Crystal, Space group, Case, Functional, Remark, Result, experimental value
Cd₂SbBr, No. 156, under an applied pressure of 8 GPa, PBE+D3, -, DOS within ~0.4 eV of EF 0.215 states/eV per atom, -
Cs₅RbMn₂O₅, No. 8, -, PBE+U, -, a-axis length 7.536 angstrom; b lattice parameter 12.70 angstrom; c lattice constant 7.505 angstrom; β (conventional cell) 95.20 deg, -
GaAs, No. 205, with the lattice vectors of InAs, PBE0, "doubtful: the k-mesh, or the interpolation on it, may be too coarse", calculated band gap 0.7 eV, "unstrained GaAs (F-43m): band gap = 1.42 eV (300 K, bulk)"
Ba2TiSnO6, P4/mmm, +1% uniaxial strain along [100], rigid-ion Morse (force field), -, ΔE vs. the undeformed cell 1.009 meV atom⁻¹; applied uniaxial stress (σ > 0 for tension) 2.387 GPa, -